Calculated properties

Task: estimate the PBE+D3(BJ) result for nitrogen on the sulfur site (site 2 of 2) in TaS2 (R-3m) (1 in 16).
Answer: substitution energy 0.7 eV